Within HISS, trigonal In₃BN₃P in P3m1 (-2% (112̄0) biaxial strain) is found to have a cell volume per atom of 14.0 Å³/atom. Within SevenNet-l3i5 (machine-learned potential), rhombohedral BaSr₂In₄O₉ (barium strontium indium oxide) in R32 is found to have a stiffness matrix element C44 of 20.01 GPa, a frequency of the highest optical mode at Γ in the computed cell of 628.1 cm-1, a polycrystalline Poisson's ratio ν (Hill average) of 0.344, a longitudinal sound velocity vl (polycrystalline) of 5.130 km/s, a transverse elastic wave velocity in the polycrystal of 2.502 km/s and a Debye temperature from elastic constants of 335.5 K. Within r2SCAN, hcp Cu is found to have an intrinsic resistivity at 300 K of 2.2 μΩ cm. Experiment gives Cu (fcc, Fm-3m) a resistivity of 1.7 μΩ cm (293 K). CaO (calcium oxide) (-1.5% uniaxial strain parallel to [110]) was studied in PET-OMat-S+D3(BJ) (machine-learned potential), where its strain-induced change in total energy equals 1.789 meV per atom and its tension-positive uniaxial stress equals -2.758 GPa. rhombohedral Hf₃Te₂Se in R32 was studied in PBEsol, where its cell volume per atom equals 21.4 Å³/atom. Within PET-MAD-S 1.6 (machine-learned potential), zinc-blende MgSe in F-43m is found to have a cell volume per atom of 26.4 Å³/atom. Ba2AlBiO6 in Fm-3m was studied in r2SCAN, where its formation enthalpy equals -2.49 eV per atom. Within r2SCAN, rhombohedral CaPdAs₂O₆ in R3 (remark: without LO-TO splitting) is found to have a top zone-centre optical mode of 765 cm-1. tetragonal Ti-Mo-Ni-Au compound TiMoNiAu in P4mm was studied in r2SCAN, where its mean density of states in a window of roughly ±0.2 eV centred on EF equals 1.173 states/eV per atom, its Fermi-surface average of vF equals 1.915 10⁵ m/s, its isotropically averaged Drude plasma energy equals 3.522 eV, its ħω_p,ab equals 3.799 eV, its c-axis Drude plasma frequency equals 2.892 eV and its direction-averaged ρλ equals 9.005 10⁻¹⁶ Ω m². Within r2SCAN, tetragonal Sc₂Ge (scandium germanide) in P4/nmm (using the Ti₂Ge cell parameters) is found to have a phonon-limited in-plane resistivity ρab at room temperature of 39.63 μΩ cm, a 300 K lattice-scattering resistivity along c of 57.52 μΩ cm, an electron-phonon interaction constant lambda of 0.303 and a mean free path of electrons at room temperature of 5.280 nm. Within B3LYP, LaYO3 in P21/m is found to have a cell volume per atom of 19.2 Å³/atom. Within PET-OMAD-S (machine-learned potential), tetragonal BeCd₃S₄ (beryllium cadmium sulfide) in I4̄2m is found to have a cell volume per atom of 21.5 Å³/atom. Within r2SCAN, ZrCu2Ni2Ga in Imm2 (-0.5% biaxial strain in the (001) plane) is found to have a maximum first-shell Ga–neighbour separation r_max of 2.985 Å and a lattice strain Δd/d0 of the (001) planes of 0.623 %. Within LDA, tetragonal ordered Ga₀.₂Al₀.₈N in I4̄ is found to have a cell volume per atom of 10.4 Å³/atom. rhombohedral Al₃B₂NP₄ in R3m was studied in HSE06, where its formation enthalpy equals -0.44 eV per atom. Within PBEsol, tetragonal V-Rh-Pt compound V₃Rh₂Pt in P4/mmm is found to have a computed band gap of 0.00 eV. Within MS-B86bl, cubic Mn₃ZnC (manganese zinc carbide) in Pm3̄m (+2.4% (110) biaxial strain) (remark: doubtful) is found to have a strain-induced change in total energy of 9.759 meV per atom. monoclinic BiBr₃ (bismuth bromide) in C2/m was studied in HISS, where its computed band gap equals 3.74 eV. Nb6PtAl in Pm-3 was studied in LDA, where its formation enthalpy equals -0.32 eV per atom. tetragonal Hf-Ag-Zn compound HfAgZn₄ in P4/mmm was studied in HSE06, where its mean density of states in a window of roughly ±0.2 eV centred on EF equals 0.283 states/eV per atom. monoclinic As₃PTe₆ in Cm was studied in PET-MAD-S 1.6+D3(BJ) (machine-learned potential), where its formation enthalpy equals 0.02 eV per atom. rhombohedral BaBi₂S₄ (barium bismuth sulfide) in R3̄m (using the SrBi₂S₄ cell parameters) was studied in rVV10 (remark: without LO-TO splitting), where its top zone-centre optical mode equals 265 cm-1. orthorhombic Ta₃MoSi₂ (tantalum molybdenum silicide) in Cmmm was studied in PBEsol, where its bulk modulus equals 216 GPa. orthorhombic PbCdSn₂Se₄ (lead cadmium tin selenide) in Pmmm was studied in optB88-vdW, where its cell volume per atom equals 27.2 Å³/atom. Within r2SCAN, Zr6GaAl in P-6m2 is found to have a unit-cell parameter a of 6.176 Å, a lattice constant c of 5.054 Å, a density ρ of 6.407 g cm⁻³ and a mean nearest-neighbour distance of 3.006 Å. chalcopyrite MgGeAs₂ (under an applied pressure of 1.5 GPa) was studied in Hartree-Fock, where its softest optical mode frequency at q = 0 (negative if unstable) equals 103.2 cm-1. Ga4Se3S5 in P1 (+2.4% biaxial strain in the (001) plane) was studied in LDA, where its computed lowest direct bandgap equals 0.793 eV. rhombohedral W-Ni-Al compound W₂NiAl₃ in R3̄m (-3% uniaxial strain parallel to [0001]) was studied in r2SCAN, where its average transverse strain equals 0.732 %. orthorhombic Mg₂SnZnO₄ (magnesium tin zinc oxide) in Pmm2 was studied in rVV10, where its directional harmonic mean hole mass ⟨1/mh*⟩⁻¹ equals 0.885 m_0, its arithmetic mean of the Voigt and Reuss shear moduli equals 35.39 GPa, its polycrystalline Young's modulus (Hill) equals 92.60 GPa, its polycrystalline Poisson's ratio ν (Hill average) equals 0.308 and its longitudinal sound velocity vl (polycrystalline) equals 5.078 km/s. FeB-type TiSi in Pnma (+0.5% (001) biaxial strain) was studied in PBEsol+DMFT, where its largest paramagnetic-state d-shell local moment at long times equals 0.103 μ_B, its maximum instantaneous local moment of a d shell equals 1.637 μ_B and its quasi-particle mass in units of the bare band mass equals 1.140. Within r2SCAN0, monoclinic K₂LaBiS₄ (potassium lanthanum bismuth sulfide) in P2/m is found to have a computed band gap of 3.60 eV. trigonal SrAlZn₂Si₂ (strontium aluminum zinc silicide) in P3̄m1 was studied in BEEF-vdW, where its formation enthalpy equals -0.11 eV per atom.